Simulation summary

r²SCAN+rVV10 predicts that CsKSe2 (Pmc21) has a mass density of 4.15 g cm⁻³, an energy relative to the most stable decomposition products of 10 meV atom⁻¹ and an atomisation energy per atom of 2.91 eV per atom.
hybrid DFT (HSE06) predicts that Hg10GeTcSe4S8 (P1) has a calculated min. direct gap of 0.68 eV.
RPBE gives the (111) gamma-Fe surface an E<sub>ads</sub>(O) from RPBE of -0.90 eV.
r²SCAN+rVV10 predicts that Al<sub>2</sub>Ca<sub>4</sub>Sb<sub>2</sub>Te<sub>3</sub> (R-3m) has a calculated electronic band gap of 0.64 eV.
DFT-PBEsol predicts that B<sub>4</sub>Hf<sub>2</sub>N<sub>4</sub>Zr<sub>5</sub> (R-3m) has a mass density of 8.56 g cm⁻³, an energy relative to the most stable decomposition products of 36 meV atom⁻¹ and a Fermi-level density of states of 0.26 per eV per atom.
DFT (r2SCAN) predicts that LaPd (Cmcm) has a calculated electronic band gap of 0.00 eV.
DFT (r2SCAN) predicts that Ni2Au3Zn2Ga (P4/mmm) has a heat of formation of -0.21 eV per atom.
r²SCANh predicts that BeGa<sub>23</sub>Nb<sub>5</sub>O<sub>48</sub>P (Cm) has a mass density of 5.54 g cm⁻³ and an energy relative to the most stable decomposition products of 54 meV atom⁻¹.